First-principles data

compound & space group & functional & energy of mixing from Ga5N3As2 and Al5N3As2 in the C2 structure [meV/atom] \\
\hline
Al2 As2 Ga3 N3 & No. 5 & r2SCAN meta-GGA & 20.58 \\
Al3Ga2N3As2 & C2 & DFT (PBEsol) & 38.12 \\